{"compound": "gaseous InF3(py)⁺", "system": "doublet, in loosely held pieces, cation of: trifluoro(pyridine)indium", "method": "ωB97X-D3(BJ)", "shortest In–F interatomic distance [angstrom]": 1.898, "In–N separation [angstrom]": 4.614}